GGA-PBE run on Hf2NP (R-3m) finished: formation enthalpy = -1.34 eV atom⁻¹
r²SCAN run on ordered Ga0.5Al0.5N (R3m, rhombohedral) (remark: doubtful: it includes the strain energy of another functional's geometry) finished: formation enthalpy = -1.08 eV atom⁻¹
GGA-PBEsol run on Ta4MoC5 (C2/m, monoclinic) finished: formation enthalpy = -0.53 eV atom⁻¹
GGA-PBE run on Cs4HfTiCl12 (R-3m) (remark: doubtful: it includes the strain energy of another functional's geometry) finished: formation enthalpy = -1.98 eV atom⁻¹
GGA-PBEsol run on GeSn2N4 (Pm, monoclinic) (remark: doubtful) finished: formation enthalpy = 0.14 eV atom⁻¹
PBE+rVV10L run on NbRu (P4/mmm, tetragonal) (remark: doubtful: it includes the strain energy of another functional's geometry) finished: formation enthalpy = -0.14 eV atom⁻¹
GGA-PBEsol run on Ag3Co3Sn2 (R3m, rhombohedral), spins ferromagnetic (remark: doubtful: it includes the strain energy of another functional's geometry) finished: formation enthalpy = 0.25 eV atom⁻¹
GGA-PBE run on CrTiZrN3 (P3m1, trigonal) finished: formation enthalpy = -1.27 eV atom⁻¹